According to WC, HfIn6 in Fm-3m has a computed electronic band gap of 0.00 eV.

At the PBEsol+DMFT level, La2Ru3Fe in R-3m shows a computed electronic band gap of 0.00 eV.